DFT results

hydrogenated silicon-rich silicon nitride (SRN, a-SiN:H, H atomic fraction 13%) represented by Si$_{52}$N$_{56}$H$_{16}$, reaction Si-N + HF → Si-F + H-N of one molecule with one Si-N bond, at one 1.75 Å bond picked as typical, with the attacked Si bonded to 4 N, and the leaving N to 3 Si at angles of 118° and 127° to the bond by r²SCAN+rVV10 (remark: the glass is a bond-switching model) => ZPE correction to the energy of the unreacted molecule next to the bond (relative to the free gas and bare glass) 0.07 eV